First-principles data

We ran PET-OMAD-S (machine-learned potential) on Y₃CBi in P4/mbm (remark: doubtful) and found that its heat of formation is -0.66 eV per atom.